{"compound": "Ra-Sr compound RaSr3", "space_group": "Pm-3m", "method": "linear response in r2SCAN", "r2SCAN electron-phonon coupling strength": 0.13}
{"compound": "Pb2MgMoO6 (lead magnesium molybdenum oxide)", "space_group": "R3", "method": "r2SCAN", "optical dielectric constant": 6.29, "frequency of the lowest Γ-point optical mode [cm^-1]": 58, "highest zone-centre phonon wavenumber with the longitudinal-optical (LO) correction [cm^-1]": 789}